We ran DFT-LDA on CrPtAl [P63/mmc] (remark: not the ground state) and found that its net magnetic moment is 1.03 μB per atom.